DFT results

compound, space group, functional, result
GeWSSe3, "Pm, monoclinic", r²SCAN+rVV10, electronic DOS in a window of about ±0.2 eV centered on the Fermi energy 0.207 states/eV per atom
Y2FeCo3, "R-3m, rhombohedral", DFT-PBEsol, net magnetization 0.7 μB per atom